Simulation summary

At the WC level, tetragonal Ta3Nb4N7 (space group I4mm, #107) (remark: doubtful: it includes the strain energy of another functional's geometry) shows an energy measured from that of the I4/mmm ordering with an unlike-pair fraction of 57% of 5.069 meV atom⁻¹.